Relaxed structures from a DFT study of CH3CH(CH2)CH3 adsorbed on Al-terminated D023-ZrAl3(110)

They can include metastable forms and reference structures, such as a clean host or a free molecule. Learned potentials proposed many of the starting structures, and made any amorphous part.

A slab (Al66C4H9Zr18), relaxed in rev-vdW-DF2 with the first 48 atoms held:
97
Lattice="12.1265 0 0 -0.2084 12.1247 0 0 0 27.5" pbc="T T F"
Al 6.063 0 6
Al 0.993 1.01 6
Al 8.05 2.021 6
Al 2.979 3.031 6
Al 10.036 4.042 6
Al 4.966 5.052 6
Al -0.104 6.062 6
Al 6.952 7.073 6
Al 1.882 8.083 6
Al 8.938 9.094 6
Al 3.869 10.104 6
Al 10.925 11.114 6
Al 3.529 0.505 7.417
Zr 10.662 1.439 7.417
Zr 5.437 2.602 7.417
Al 0.444 3.537 7.417
Al 7.502 4.546 7.417
Zr 2.508 5.481 7.417
Zr 9.41 6.644 7.417
Al 4.416 7.579 7.417
Al 11.474 8.588 7.417
Zr 6.481 9.523 7.417
Zr 1.256 10.685 7.417
Al 8.389 11.62 7.417
Al 6.063 0 8.834
Al 0.993 1.01 8.834
Al 8.05 2.021 8.834
Al 2.979 3.031 8.834
Al 10.036 4.042 8.834
Al 4.966 5.052 8.834
Al -0.104 6.062 8.834
Al 6.952 7.073 8.834
Al 1.882 8.083 8.834
Al 8.938 9.094 8.834
Al 3.869 10.104 8.834
Al 10.925 11.114 8.834
Zr 3.451 0.581 10.25
Al 10.584 1.516 10.25
Al 5.515 2.525 10.25
Zr 0.522 3.46 10.25
Zr 7.423 4.623 10.25
Al 2.43 5.558 10.25
Al 9.488 6.567 10.25
Zr 4.495 7.502 10.25
Zr 11.396 8.665 10.25
Al 6.403 9.599 10.25
Al 1.334 10.608 10.25
Zr 8.467 11.543 10.25
Al 8.053 2.02 11.586
Al 10.036 4.035 11.588
Al 12.019 6.061 11.585
Al 1.88 8.086 11.585
Al 3.863 10.104 11.586
Al 5.856 12.12 11.584
Al 1.013 1.033 11.743
Al 2.987 3.038 11.677
Al 4.986 5.072 11.722
Al 6.94 7.059 11.72
Al 8.95 9.104 11.72
Al 10.915 11.103 11.712
Zr 10.655 1.432 13.043
Zr 5.459 2.589 13.039
Zr 2.496 5.499 13.043
Zr 9.417 6.625 13.048
Zr 6.464 9.527 13.046
Zr 1.248 10.685 13.054
Al 3.416 0.599 13.433
Al 0.533 3.428 13.411
Al 7.447 4.6 13.419
Al 4.475 7.52 13.423
Al 11.409 8.639 13.406
Al 8.441 11.553 13.405
Al 8.065 2.012 14.235
Al 10.054 4.022 14.239
Al 12.019 6.055 14.235
Al 1.877 8.098 14.234
Al 3.856 10.12 14.233
Al 5.843 12.121 14.232
Al 3.035 3.085 14.456
Al 4.986 5.066 14.539
Al 6.941 7.058 14.536
Al 8.942 9.096 14.527
Al 10.897 11.084 14.509
Al 0.971 0.993 14.815
H 3.59 0.36 16.551
C 0.984 1.458 16.796
H 1.422 10.81 16.8
H 1.245 2.528 16.904
H 12.037 1.393 17.06
C 3.316 0.769 17.54
H 3.629 1.826 17.562
C 1.813 0.623 17.785
C 1.196 11.274 17.776
H 0.115 11.155 17.958
H 3.903 0.228 18.299
H 1.734 10.705 18.55
H 1.61 1.016 18.802

A slab (Al66C4H9Zr18), relaxed in rev-vdW-DF2 with the first 48 atoms held:
97
Lattice="12.1265 0 0 -0.2084 12.1247 0 0 0 27.5" pbc="T T F"
Al 6.063 0 6
Al 0.993 1.01 6
Al 8.05 2.021 6
Al 2.979 3.031 6
Al 10.036 4.042 6
Al 4.966 5.052 6
Al -0.104 6.062 6
Al 6.952 7.073 6
Al 1.882 8.083 6
Al 8.938 9.094 6
Al 3.869 10.104 6
Al 10.925 11.114 6
Al 3.529 0.505 7.417
Zr 10.662 1.439 7.417
Zr 5.437 2.602 7.417
Al 0.444 3.537 7.417
Al 7.502 4.546 7.417
Zr 2.508 5.481 7.417
Zr 9.41 6.644 7.417
Al 4.416 7.579 7.417
Al 11.474 8.588 7.417
Zr 6.481 9.523 7.417
Zr 1.256 10.685 7.417
Al 8.389 11.62 7.417
Al 6.063 0 8.834
Al 0.993 1.01 8.834
Al 8.05 2.021 8.834
Al 2.979 3.031 8.834
Al 10.036 4.042 8.834
Al 4.966 5.052 8.834
Al -0.104 6.062 8.834
Al 6.952 7.073 8.834
Al 1.882 8.083 8.834
Al 8.938 9.094 8.834
Al 3.869 10.104 8.834
Al 10.925 11.114 8.834
Zr 3.451 0.581 10.25
Al 10.584 1.516 10.25
Al 5.515 2.525 10.25
Zr 0.522 3.46 10.25
Zr 7.423 4.623 10.25
Al 2.43 5.558 10.25
Al 9.488 6.567 10.25
Zr 4.495 7.502 10.25
Zr 11.396 8.665 10.25
Al 6.403 9.599 10.25
Al 1.334 10.608 10.25
Zr 8.467 11.543 10.25
Al 8.052 2.02 11.585
Al 10.034 4.035 11.587
Al 12.019 6.061 11.585
Al 1.881 8.085 11.585
Al 3.863 10.103 11.585
Al 5.856 12.12 11.582
Al 1.011 1.031 11.743
Al 2.986 3.038 11.679
Al 4.986 5.072 11.723
Al 6.94 7.059 11.72
Al 8.95 9.103 11.72
Al 10.914 11.101 11.715
Zr 10.652 1.431 13.043
Zr 5.458 2.59 13.039
Zr 2.497 5.499 13.043
Zr 9.417 6.625 13.047
Zr 6.464 9.527 13.046
Zr 1.25 10.68 13.05
Al 3.414 0.601 13.431
Al 0.538 3.427 13.416
Al 7.447 4.6 13.417
Al 4.475 7.52 13.419
Al 11.409 8.639 13.405
Al 8.442 11.552 13.407
Al 8.062 2.013 14.233
Al 10.055 4.022 14.236
Al 12.019 6.052 14.234
Al 1.876 8.096 14.233
Al 3.854 10.118 14.231
Al 5.842 12.121 14.228
Al 3.043 3.094 14.474
Al 4.987 5.068 14.539
Al 6.94 7.057 14.535
Al 8.943 9.096 14.527
Al 10.898 11.084 14.516
Al 0.959 0.976 14.793
H 3.532 0.23 16.503
H 2.88 2.653 16.657
C 1.068 1.457 16.755
H 0.314 2.257 16.882
H 0.689 0.587 17.324
C 2.407 1.898 17.353
C 3.389 0.736 17.472
H 4.374 1.069 17.832
H 2.791 12.112 18.182
H 1.586 3.503 18.585
C 2.244 2.627 18.689
H 3.213 2.967 19.085
H 1.79 1.951 19.432

A slab (Al66C4H9Zr18), relaxed in rev-vdW-DF2 with the first 48 atoms held:
97
Lattice="12.1265 0 0 -0.2084 12.1247 0 0 0 27.5" pbc="T T F"
Al 6.063 0 6
Al 0.993 1.01 6
Al 8.05 2.021 6
Al 2.979 3.031 6
Al 10.036 4.042 6
Al 4.966 5.052 6
Al -0.104 6.062 6
Al 6.952 7.073 6
Al 1.882 8.083 6
Al 8.938 9.094 6
Al 3.869 10.104 6
Al 10.925 11.114 6
Al 3.529 0.505 7.417
Zr 10.662 1.439 7.417
Zr 5.437 2.602 7.417
Al 0.444 3.537 7.417
Al 7.502 4.546 7.417
Zr 2.508 5.481 7.417
Zr 9.41 6.644 7.417
Al 4.416 7.579 7.417
Al 11.474 8.588 7.417
Zr 6.481 9.523 7.417
Zr 1.256 10.685 7.417
Al 8.389 11.62 7.417
Al 6.063 0 8.834
Al 0.993 1.01 8.834
Al 8.05 2.021 8.834
Al 2.979 3.031 8.834
Al 10.036 4.042 8.834
Al 4.966 5.052 8.834
Al -0.104 6.062 8.834
Al 6.952 7.073 8.834
Al 1.882 8.083 8.834
Al 8.938 9.094 8.834
Al 3.869 10.104 8.834
Al 10.925 11.114 8.834
Zr 3.451 0.581 10.25
Al 10.584 1.516 10.25
Al 5.515 2.525 10.25
Zr 0.522 3.46 10.25
Zr 7.423 4.623 10.25
Al 2.43 5.558 10.25
Al 9.488 6.567 10.25
Zr 4.495 7.502 10.25
Zr 11.396 8.665 10.25
Al 6.403 9.599 10.25
Al 1.334 10.608 10.25
Zr 8.467 11.543 10.25
Al 8.046 2.019 11.585
Al 10.034 4.044 11.585
Al 12.016 6.062 11.586
Al 1.883 8.079 11.584
Al 3.872 10.103 11.586
Al 5.855 12.118 11.588
Al 1.013 1.03 11.722
Al 2.967 3.017 11.72
Al 4.978 5.062 11.72
Al 6.942 7.062 11.712
Al 8.958 9.117 11.743
Al 10.932 11.121 11.677
Zr 10.65 1.458 13.043
Zr 5.444 2.584 13.048
Zr 2.491 5.485 13.046
Zr 6.474 9.515 13.043
Zr 1.278 10.672 13.039
Zr 9.402 6.644 13.054
Al 3.474 0.558 13.419
Al 0.503 3.478 13.423
Al 7.436 4.598 13.406
Al 4.469 7.512 13.405
Al 11.362 8.683 13.434
Al 8.479 11.512 13.411
Al 8.046 2.014 14.235
Al 10.031 4.056 14.234
Al 12.01 6.079 14.233
Al 1.871 8.08 14.231
Al 3.884 10.095 14.235
Al 5.873 12.105 14.239
Al 1.013 1.024 14.539
Al 2.968 3.016 14.536
Al 4.97 5.054 14.527
Al 6.925 7.042 14.509
Al 10.98 11.168 14.456
Al 8.916 9.077 14.816
H 11.544 8.49 16.556
H 9.613 6.779 16.8
C 8.918 9.539 16.798
H 9.16 10.614 16.906
H 7.846 9.455 17.06
C 11.26 8.892 17.546
H 11.555 9.954 17.571
C 9.378 7.237 17.776
C 9.76 8.719 17.788
H 8.299 7.099 17.956
H 11.855 8.359 18.304
H 9.925 6.677 18.55
H 9.547 9.107 18.805

A slab (Al66C4H9Zr18), relaxed in rev-vdW-DF2 with the first 48 atoms held:
97
Lattice="12.1265 0 0 -0.2084 12.1247 0 0 0 27.5" pbc="T T F"
Al 6.063 0 6
Al 0.993 1.01 6
Al 8.05 2.021 6
Al 2.979 3.031 6
Al 10.036 4.042 6
Al 4.966 5.052 6
Al -0.104 6.062 6
Al 6.952 7.073 6
Al 1.882 8.083 6
Al 8.938 9.094 6
Al 3.869 10.104 6
Al 10.925 11.114 6
Al 3.529 0.505 7.417
Zr 10.662 1.439 7.417
Zr 5.437 2.602 7.417
Al 0.444 3.537 7.417
Al 7.502 4.546 7.417
Zr 2.508 5.481 7.417
Zr 9.41 6.644 7.417
Al 4.416 7.579 7.417
Al 11.474 8.588 7.417
Zr 6.481 9.523 7.417
Zr 1.256 10.685 7.417
Al 8.389 11.62 7.417
Al 6.063 0 8.834
Al 0.993 1.01 8.834
Al 8.05 2.021 8.834
Al 2.979 3.031 8.834
Al 10.036 4.042 8.834
Al 4.966 5.052 8.834
Al -0.104 6.062 8.834
Al 6.952 7.073 8.834
Al 1.882 8.083 8.834
Al 8.938 9.094 8.834
Al 3.869 10.104 8.834
Al 10.925 11.114 8.834
Zr 3.451 0.581 10.25
Al 10.584 1.516 10.25
Al 5.515 2.525 10.25
Zr 0.522 3.46 10.25
Zr 7.423 4.623 10.25
Al 2.43 5.558 10.25
Al 9.488 6.567 10.25
Zr 4.495 7.502 10.25
Zr 11.396 8.665 10.25
Al 6.403 9.599 10.25
Al 1.334 10.608 10.25
Zr 8.467 11.543 10.25
Al 6.064 0.006 11.585
Al 8.047 2.023 11.584
Al 10.039 4.046 11.585
Al -0.098 6.062 11.589
Al 1.883 8.081 11.585
Al 3.873 10.104 11.584
Al 0.986 1.003 11.674
Al 2.957 3.01 11.746
Al 4.977 5.063 11.715
Al 6.942 7.062 11.72
Al 8.952 9.106 11.72
Al 10.905 11.094 11.723
Zr 10.642 1.453 13.042
Zr 5.442 2.609 13.049
Zr 2.514 5.49 13.044
Zr 9.427 6.638 13.048
Zr 6.476 9.539 13.047
Zr 1.27 10.665 13.042
Al 3.435 0.617 13.428
Al 0.549 3.453 13.398
Al 7.447 4.612 13.407
Al 4.485 7.527 13.407
Al 11.419 8.642 13.42
Al 8.447 11.563 13.423
Al 6.046 0.013 14.233
Al 8.035 2.026 14.232
Al 10.042 4.046 14.235
Al -0.086 6.046 14.24
Al 1.891 8.069 14.234
Al 3.874 10.114 14.233
Al 0.93 0.952 14.449
Al 4.993 5.079 14.518
Al 6.948 7.068 14.528
Al 8.953 9.106 14.536
Al 10.908 11.095 14.541
Al 3.005 3.078 14.787
H 3.123 0.651 16.717
H 5.225 2.033 16.744
C 2.552 2.743 16.732
H 1.449 2.686 16.822
H 2.836 3.664 17.278
C 3.202 1.521 17.404
C 4.689 1.766 17.669
H 5.174 0.876 18.1
H 4.818 2.599 18.381
H 1.417 0.916 18.513
C 2.478 1.144 18.701
H 2.936 0.262 19.177
H 2.519 1.977 19.421

A slab (Al66C4H9Zr18), relaxed in rev-vdW-DF2 with the first 48 atoms held:
97
Lattice="12.1265 0 0 -0.2084 12.1247 0 0 0 27.5" pbc="T T F"
Al 6.063 0 6
Al 0.993 1.01 6
Al 8.05 2.021 6
Al 2.979 3.031 6
Al 10.036 4.042 6
Al 4.966 5.052 6
Al -0.104 6.062 6
Al 6.952 7.073 6
Al 1.882 8.083 6
Al 8.938 9.094 6
Al 3.869 10.104 6
Al 10.925 11.114 6
Al 3.529 0.505 7.417
Zr 10.662 1.439 7.417
Zr 5.437 2.602 7.417
Al 0.444 3.537 7.417
Al 7.502 4.546 7.417
Zr 2.508 5.481 7.417
Zr 9.41 6.644 7.417
Al 4.416 7.579 7.417
Al 11.474 8.588 7.417
Zr 6.481 9.523 7.417
Zr 1.256 10.685 7.417
Al 8.389 11.62 7.417
Al 6.063 0 8.834
Al 0.993 1.01 8.834
Al 8.05 2.021 8.834
Al 2.979 3.031 8.834
Al 10.036 4.042 8.834
Al 4.966 5.052 8.834
Al -0.104 6.062 8.834
Al 6.952 7.073 8.834
Al 1.882 8.083 8.834
Al 8.938 9.094 8.834
Al 3.869 10.104 8.834
Al 10.925 11.114 8.834
Zr 3.451 0.581 10.25
Al 10.584 1.516 10.25
Al 5.515 2.525 10.25
Zr 0.522 3.46 10.25
Zr 7.423 4.623 10.25
Al 2.43 5.558 10.25
Al 9.488 6.567 10.25
Zr 4.495 7.502 10.25
Zr 11.396 8.665 10.25
Al 6.403 9.599 10.25
Al 1.334 10.608 10.25
Zr 8.467 11.543 10.25
Al 6.061 0.003 11.585
Al 8.044 2.021 11.586
Al 10.037 4.037 11.584
Al -0.101 6.061 11.586
Al 1.882 8.077 11.588
Al 3.865 10.102 11.585
Al 1.004 1.021 11.72
Al 2.969 3.02 11.712
Al 4.985 5.075 11.743
Al 6.96 7.08 11.677
Al 8.958 9.113 11.722
Al 10.912 11.101 11.72
Zr 10.644 1.444 13.046
Zr 2.5 5.473 13.042
Zr 9.431 6.63 13.039
Zr 6.468 9.541 13.043
Zr 1.263 10.667 13.048
Zr 5.428 2.602 13.054
Al 3.463 0.556 13.406
Al 0.495 3.47 13.405
Al 7.387 4.641 13.436
Al 4.505 7.471 13.411
Al 11.419 8.642 13.419
Al 8.447 11.562 13.423
Al 6.058 0.015 14.234
Al 8.036 2.037 14.233
Al 10.023 4.038 14.232
Al -0.089 6.054 14.235
Al 1.899 8.063 14.239
Al 3.864 10.097 14.235
Al 0.996 1.013 14.527
Al 2.951 3.001 14.508
Al 7.006 7.127 14.457
Al 8.957 9.108 14.54
Al 10.913 11.099 14.536
Al 4.939 5.037 14.816
H 7.52 4.354 16.574
H 5.522 2.719 16.818
C 4.94 5.506 16.797
H 5.222 6.571 16.905
H 3.862 5.465 17.048
C 7.248 4.767 17.562
H 7.586 5.816 17.589
C 5.297 3.192 17.789
C 5.74 4.657 17.796
H 4.212 3.1 17.962
H 7.815 4.21 18.324
H 5.814 2.615 18.572
H 5.537 5.058 18.809
